First-principles data

B20 manganese monogermanide
functional: PBE
volume per atom: 13 Å3/atom